Simulation summary

| Compound | Symmetry | Method | Remark | Magnetization M [Bohr magnetons per atom] |
|---|---|---|---|---|
| titanium nickel silicide TiNiSi | P-62m | r2SCAN meta-GGA | the magnetic order is undecided | 0.0 |
| Mg8Mo16O31N | Cm | r2SCAN+U | the magnetic order is undecided | 0.0 |
| Ba-Sc-Zr-Sn compound Ba2ScZrSn2 | P-4m2 | r2SCAN+rVV10 | - | 0.0 |
| ordered Ba0.5Sr0.5O2 | P-1 | r2SCAN meta-GGA | - | 0.0 |
| PdSnS | Pca21 | r2SCAN meta-GGA | - | 0.0 |
| Co-Ni-Pt compound CoNi3Pt2 | P2/m | r2SCAN meta-GGA | - | 0.9 |
| SrPd3Be2 | P6/mmm | r2SCAN meta-GGA | - | 0.0 |
| Nb-Ni compound NbNi2 | Immm | revTPSS | - | 0.0 |
| HfTiTaC2N | P63mc | r2SCAN meta-GGA | - | 0.0 |
| lithium manganese(III) oxide (LiMnO2) | I41/a | r2SCAN+U | - | 0.0 |
| CaSiO3 | Cmcm | r2SCAN meta-GGA | - | 0.0 |
| HfIrZn2 | Fm-3m | r2SCAN meta-GGA | - | 0.0 |
| Cr-Al compound Cr2Al | I4/mmm | r2SCAN meta-GGA | - | 0.0 |
| Rb-Ni-In-Ga compound Rb2Ni9In8Ga3 | R-3m | r2SCAN+rVV10 | - | 0.0 |
| β-potassium bismuth sulfide | - | r2SCAN+rVV10 | - | 0.0 |
| CsSr5N10 | Cmme | r2SCAN+rVV10 | - | 0.0 |
| LaBi5S8 | Pm | r2SCAN+rVV10 | - | 0.0 |
| gadolinium nickel cobalt oxide GdNi3Co4O12 | Im-3 | r2SCAN meta-GGA | the magnetic order is undecided | 0.3 |
| Sc2Ta2AlC2Cl | P63/mmc | r2SCAN meta-GGA | - | 0.0 |
| hafnium aluminum boride Hf3AlB4 | P-6m2 | r2SCAN meta-GGA | - | 0.0 |
| GdAg24InAl6F48 | P-1 | r2SCAN meta-GGA | the magnetic order is undecided | 0.1 |
| Mg8Cd8Zn16GeTe31 | Cm | HSEsol | - | 0.0 |
| Rb3HoO3 | C2/m | r2SCAN meta-GGA | 4f moments left out | 0.0 |
| lead(II) oxide (PbO) | P-43m | r2SCAN meta-GGA | - | 0.0 |
| Tl4TiO4 | C2 | r2SCAN+rVV10 | - | 0.0 |
| LaBi2Cu3O3Se3 | Pmmn | r2SCAN meta-GGA | - | 0.0 |
| W9Se6S11 | C2/m | r2SCAN+rVV10 | - | 0.0 |
| nickel silver germanide Ni45Ag14Ge16 | P-3 | r2SCAN meta-GGA | the magnetic order is undecided | 0.0 |
| Rb3SbTe4 | Pnma | r2SCAN+rVV10 | - | 0.0 |
| thallium copper scandium oxide TlCuSc2O4 | P-3m1 | HSEsol | - | 0.0 |
| potassium copper vanadium oxide K2CuV2O8 | P21 | r2SCAN+U | the magnetic order is undecided | 0.1 |
| Mn13(As6O12)2(OH)14 | P-1 | r2SCAN+U+rVV10 | the magnetic order is undecided | 0.1 |